Computed values

Calculations on 2L PtSe$_{2}$ (antiparallel, AbC CbA) (out-of-plane pressure of 2 GPa, stacking labeled bottom to top, anions in uppercase) with rev-vdW-DF2 (remark: not checked against measurements; sensitive to the choice of valence shells) yield an energy (enthalpy) relative to AbC AcB stacking of 259.96 meV per unit cell and an interlayer spacing between the facing atomic planes of 3.450 Å.
Calculations on an antiparallel bilayer of SnS2 in AbC CbA stacking (under a vertical pressure of 1 GPa, sites lettered from the bottom, anions in capitals) with HSE06-D3(BJ) on r2SCAN+rVV10 geometries (remark: not checked against measurements; sensitive to the layer spacing, which this method didn't relax) yield an energy (enthalpy) relative to AbC AcB stacking of 161.14 meV per unit cell.